First-principles data

Task: estimate the PET-OMAD-S (machine-learned potential) result for the Pd-Cu-Sn compound Pd2CuSn4 (R-3m) (remark: without LO-TO splitting).
Answer: top zone-centre optical mode 224 cm^-1

Q: What does DFT (PBEsol) give for the La-Pt-In compound LaPtIn3 (I4mm) (+1% biaxial strain in the (001) plane) (remark: without LO-TO splitting)?
A: The top zone-centre optical mode is 194 cm^-1.

Q: What does HSE06 hybrid DFT give for Cd5STe4 (R3m) (+0.8% uniaxial strain along [1-100]) (remark: without LO-TO splitting)?
A: The top zone-centre optical mode is 268 cm^-1.

Task: estimate the r²SCAN+D3(BJ) result for As2F2O6Ti (P-3) (on the lattice of TiP2O6F2) (remark: without LO-TO splitting).
Answer: top zone-centre optical mode 972 cm^-1

Q: What does HSE06+D3(BJ) give for the tungsten tin sulfide WSnS4 (P-6m2) (remark: without LO-TO splitting)?
A: The top zone-centre optical mode is 430 cm^-1.

Task: estimate the DFT (PBEsol) result for the cadmium zinc selenide CdZn2Se3 (P3m1) (at 1.5 GPa) (remark: without LO-TO splitting).
Answer: top zone-centre optical mode 234 cm^-1

Q: What does Tersoff (force field) give for CSi3 (C2/m) (remark: without LO-TO splitting)?
A: The top zone-centre optical mode is 1164 cm^-1.

Q: What does HSE06 hybrid DFT give for Li4SrSb2 (R-3m) (+1.5% shear strain between [1-100] and [0001]) (remark: without LO-TO splitting)?
A: The top zone-centre optical mode is 390 cm^-1.